Computed values

Formula  Symmetry  Case  Functional  Remark  Result
single-layer HfSe2 capped with an oppositely oriented SnSe2 monolayer in the AbC BaC arrangement  -  atomic planes listed from the bottom, A/B/C for anions, layers strained to share one in-plane unit cell  optB86b-vdW  not checked against measurements  electrostatic potential step (vacuum above minus below) -76.1 mV; interlayer shear mode of rigid layers 11.3 cm-1; interlayer breathing mode of rigid layers 26.6 cm-1
intermediate in the aqueous oxidation of the Si-Si bond of Si(SiH3)2F-SiH3 (a cluster model of silicon) by peracetic acid  -  3 further explicit waters, etchant at 1 mol/L, multistep oxidation; at this point: adduct  ωB97M-V/SMD//B3LYP-D4  -  Si-Si Wiberg bond order (bond to the leaving group) 0.93; intrinsic atomic orbital charge on the central Si 0.59 e; intrinsic atomic orbital charge on the leaving Si 0.36 e; Si-O Wiberg bond order (new bond) 0.38
gaseous [AlH3]2  -  name: aluminium trihydride dimer  PBE0-D3(BJ)//ωB97X-D3(BJ)  -  vertical ionization energy 10.60 eV; adiabatic ionization energy 9.37 eV
P + Cs system (two neutral atoms in free space)  -  state: lowest found, ratio: interaction energy / unscreened nuclear repulsion energy  scalar-relativistic r2SCAN  not checked against measurements  screening function (0.25 Å apart) 0.181; screening function (0.3 Å apart) 0.145; screening function (0.35 Å apart) 0.115; screening function (0.4 Å apart) 0.0920; screening function (0.45 Å apart) 0.0752; screening function (0.5 Å apart) 0.0627
S + Sb system (two neutral atoms in free space)  -  pair energy minus the sum of the isolated-atom energies, lowest state found  scalar-relativistic CCSD(T)  not checked against measurements  interaction energy (1.5 Å apart) 15.41 eV; interaction energy (1.6 Å apart) 8.329 eV; interaction energy (1.8 Å apart) 0.511 eV; interaction energy (2 Å apart) -2.509 eV; interaction energy (2.2 Å apart) -3.268 eV
hydroxyl-terminated bixbyite In2O3(111) (3.4 bridging OH nm⁻²) with an additional 1.1 HCl nm⁻² adsorbed  -  removal of one surface atom as H2O(g), 1.78 nm^2 surface supercell  rev-vdW-DF2//r2SCAN+rVV10  not checked against measurements; a rebuilt layer, which a real surface needn't reach; an upper bound  removal energy (at the easiest site found, with any ligands taken from the surface) 1.09 eV
low-density amorphous InGaZnO4 (5.24 g/cm³)  -  O atom (neighbours Ga at 1.80 Å (which has 3 O), Zn at 1.90 Å (4 O), In at 2.12 Å (5 O); 2.81 Å from the defect) at an O vacancy holding one H (charge +1; as H on metal; the missing O was bonded to 2 Ga and 1 Zn; nearest metals Ga at 1.8 Å, Ga at 1.9 Å, Zn at 2.6 Å, Zn at 3.0 Å and Zn at 3.2 Å)  r2SCAN ΔSCF  not checked against measurements; a learned potential made the glass; without the cell's charged background, about 0.2 eV higher per unit of positive charge  core-level O 1s binding-energy shift (relative to its element's mean in the defect-free film) 0.16 eV
wurtzite aluminum nitride  -  Be(Al)–C(N) center, trigonal C_3v center, charge q = 0  PBEsol at r2SCAN's lattice  -  mean distance from Be to 3 N neighbours (for the defect's Be) 1.715 Å; mean distance from C to 3 Al neighbours (for the defect's C) 1.930 Å
4L-MoS2 in the AbA-BcB-AbA-BcB configuration  -  planes listed from the bottom, A/B/C for anions, doped via symmetric top and back gates, Fermi-Dirac smearing of 300 K, atomic coordinates frozen  rev-vdW-DF2  not checked against measurements; rough if the carriers fill a light pocket  Fermi level minus the valence band maximum with 3×10¹³ holes per cm² -83 meV; Fermi level minus the valence band maximum with 1×10¹³ holes per cm² -19 meV; Fermi level minus the valence band maximum with 0.3×10¹³ holes per cm² 23 meV; Fermi level minus the conduction band minimum with 0.3×10¹³ electrons per cm² -75 meV; Fermi level minus the conduction band minimum with 1×10¹³ electrons per cm² -42 meV; Fermi level minus the conduction band minimum with 3×10¹³ electrons per cm² -11 meV
the gas-phase dissociative electron attachment e⁻ + InMe2F → InMe2⁻ + F  -  -  B2GP-PLYP-D3(BJ)//ωB97X-D3(BJ)  not checked against measurements  thermochemical threshold energy at 0 K 3.95 eV
the gas-phase reaction Si(CH3)3(OCH3) + C6H5OH → Si(CH3)3(OC6H5) + CH3OH  -  second reactant: a molecular model of a phenolic hydroxyl; surface modeled: an oxidised carbon mask, or a resist  ωB97M-V//ωB97X-D3(BJ)  not checked against measurements  activation enthalpy at 298 K (from separated reactants, singlet path) 110.6 kJ/mol
reaction Ru(cymene)(chd)* + O* → Ru(cyclo[CH2CHCHCHCHCH])(cymene)* + OH* on Ru(0001)  -  chd: 1,3-cyclohexadiene, cymene: p-cymene  rev-vdW-DF2  this method missed its lab check  activation barrier from the separately adsorbed reactants 1.85 eV
hydroxyl-covered wurtzite-type ZnO(0001) bearing 5.6 bridge-bonded OH groups per square nanometer  -  surface O atom (bonded to H and Zn; accepting an H bond from O; 0.6 Å above the adsorbate-free surface's top heavy atom) beside the adsorbed product of the step O-H* + HfCl4 → O-HfCl3* + HCl, adsorbed at a surface density of 0.92 × 10¹⁴ per cm²  r2SCAN ΔSCF on r2SCAN+rVV10 geometries  its lab check passed, but had no case like this; the slab has an unscreened polarization field; the slab's own field lowers the top's lines by roughly 0.2 eV against the substrate's; the product may have lower forms  core-level O 1s binding energy (from the vacuum level of the adsorbate-free surface, calibrated to one measured line) 534.02 eV; core-level O 1s binding-energy shift (relative to the substrate's own line) 0.74 eV; initial-state part of the O 1s shift (relative to the substrate's own line) -0.60 eV
cubic boron nitride  -  Mg(B) defect  r2SCAN with HSE06 band edges + a polaron self-interaction correction  may be too deep; the host's gap may be too narrow; this method missed its lab check  transition level above valence band (0/-1) 1.30 eV; transition level below conduction band (0/-1) 4.49 eV
amorphous SiO2 with 4.1 OH per nm²  -  reaction O-H* + Hf(NO3)4 → O-Hf(NO3)3* + HNO3 at a full inhibitor layer of acetic acid (bound by AcOH + OH* → C2H3O2* + H2O; 3.4 per nm²), less one molecule per cell,, 1.45 nm² cell, gas at 10 Pa  transition-state theory on rev-vdW-DF2//r2SCAN+rVV10  not checked against measurements; one patch of a glass that a learned potential made; the slab has a lower form; with estimated vibrations  log10 of the net rate per site in s⁻¹, ignoring competing reactions (150 °C) 1.9; log10 of the net rate per site in s⁻¹, ignoring competing reactions (250 °C) 1.0; log10 of the net rate per site in s⁻¹, ignoring competing reactions (350 °C) 0.4
OH⁻-induced splitting of Si(NH2)3-NHSi(CH3)3 (SiCN model cluster) at its Si–N bond under aqueous conditions  -  associative attack at 1 molar etchant, with 3 more water molecules included explicitly  ωB97M-V/SMD//B3LYP-D4  this method missed its lab check; ωB97M-V's Si-N barriers are far below those from measured etch rates  Gibbs energy barrier at 25 °C (largest rise from the reactants or any minimum reached first) 71.5 kJ/mol; log10 of the Eyring rate per bond in s⁻¹ (25 °C, 1 mol/L of etchant) 0.3; log10 of the second-order Eyring rate constant per bond in L mol⁻¹ s⁻¹ (25 °C, dilute limit) 0.3
hydrogen-terminated silicon (110) with one Si-H bond per top-layer atom  -  etch step (*Si)(*SiH)2SiH + HCl(g) → (*Si)(*SiH)SiHCl + *SiH2 (HCl breaking the Si-Si chain bond), supercell cross-section 1.25 nm²  HSE06-D3(BJ)//r2SCAN+rVV10 with a CCSD(T) cluster correction  r2SCAN+rVV10 missed its lab check on barriers  activation barrier (from the adsorbed state) 2.09 eV; transition-state energy (relative to the separated reactants) 1.96 eV; reverse barrier 1.83 eV; overall barrier (largest rise from any state to a later one) 2.09 eV
gas-phase oxidative addition Ru(acac)2(CO) + NH3 → RuH(acac)2(NH2)(CO)  -  acac: acetylacetonate  transition-state theory with Eckart tunneling on ωB97M-V//ωB97X-D3(BJ)  this method missed its lab check on rates; may be far slower at low pressure; the pair may be trapped as a complex  log10 of the reaction probability per collision (100 °C, high-pressure limit) -32.8; log10 of the reaction probability per collision (200 °C, high-pressure limit) -26.8; log10 of the reaction probability per collision (300 °C, high-pressure limit) -22.8; log10 of the reaction probability per collision (400 °C, high-pressure limit) -20.0
LaNiZn  P-62m  r2SCAN structure  GGA-PBEsol  -  product ρλ of resistivity and mean free path (constant mean free path, along a) 19.0 ×10⁻¹⁶ Ω m²; product ρλ of resistivity and mean free path (constant mean free path, along c) 10.4 ×10⁻¹⁶ Ω m²; product ρλ of resistivity and mean free path (constant mean free path, from the conductivity's mean over directions) 14.9 ×10⁻¹⁶ Ω m²
layer of atomic F on the Cu(111) surface  -  F coverage of 9.9 atoms/nm²  rev-vdW-DF2  this method missed its lab check on pure metals  mean adsorption energy per F atom (F taken from gaseous HF minus ½ H2, negative if exothermic) -0.10 eV
pristine rhodium (111) substrate  -  C atom (bonded to 3 H and N; one of 2 alike) of intact adsorbed SiMe3(NMe2), adsorbed at a surface density of 1.01 × 10¹⁴ per cm²  r2SCAN on r2SCAN+rVV10 geometries  -  Bader charge of C (ground state) 0.31 e; Bader charge of C (with the core hole, counting its charge) -0.80 e; adsorbate's gain of Bader electrons with the core hole (which overstates the charge transfer) 0.44
c-HfO2 (110) slab in vacuum (Fm-3m, 8 cation layers)  -  H2O uptake: 3 per 36 Å² per face  r2SCAN+rVV10  not checked against measurements; the film left that phase as it relaxed, and what it became depends on the search; some molecules are loosely bound and turn easily; sensitive to the arrangement of H  magnitude of the difference between its faces' vacuum levels 1.42 eV
amorphous In-Ga-Zn-O (In:Ga:Zn = 3:1:2)  -  O atom (bonded to 3 In and 1 Zn; 2.86 Å from the defect) at interstitial H (charge -1; as a hydroxyl; nearest metals Zn at 2.4 Å, Zn at 2.4 Å, In at 2.6 Å, In at 2.7 Å and In at 2.9 Å)  HSE06 on r2SCAN geometries  such values missed their lab check; a learned potential made the glass; the structure isn't a minimum in HSE06; it may ionize in a larger cell; metals trap two of the electrons, and in HSE06 such forms are almost never as stable as charge +1; includes a lasting rearrangement of the glass  quadrupole coupling C_Q of ¹⁷O -1.30 MHz
clean (110) surface of tungsten  -  HfI4 adsorbed on a full inhibitor layer of butanethiol (bound by BuSH → C4H9* + S* + ½ H2; 2.7 per nm²), less one molecule per cell,, simulation cell cross-section 1.48 nm²  transition-state theory on r2SCAN+rVV10  not checked against measurements; with estimated vibrations  Arrhenius activation energy of molecular desorption (250 °C) 3.51 eV; log10 of the prefactor of molecular desorption in s⁻¹ (250 °C) 18.8; log10 of the rate constant of molecular desorption in s⁻¹ (150 °C) -23.0; log10 of the rate constant of molecular desorption in s⁻¹ (250 °C) -15.0; log10 of the rate constant of molecular desorption in s⁻¹ (350 °C) -9.6